Simulation summary

Formula, System, Functional, F 2p character of the excess-electron orbital in the fragmented anion [%], N 2p character of the excess-electron orbital in the fragmented anion [%], RMS radius of the excess-electron orbital in the fragmented anion [Å]
gaseous N2F4, name: tetrafluorohydrazine, ωB97M-V//ωB97X-D3(BJ), 76, 19, 1.4